Simulation summary

| compound | space group | theory | formation energy [eV atom⁻¹] |
|---|---|---|---|
| LaP5 | P21/m | DFT-r2SCAN | -0.69 |